First-principles data

At the r2SCAN+rVV10 shifted to the HSE06 gap level, C28H24N2S2 in P-1, no. 2 shows a calculated onset above band gap of 0.19 eV, an onset of direct absorption at 10 per μm of 2.93 eV, a direct absorption at 589 nm of 0.00 per μm and an efficiency of an ideal solar cell 0.5 μm thick by direct absorption of 5.0 %.
According to r2SCAN+rVV10, In2SnAs3 in Imm2, no. 44 has a daylight through a 10 nm film of 40 %, a width of hyperbolic range of 0.44 eV and a mean interband ε2 from 800 to 2500 nm of 4.5.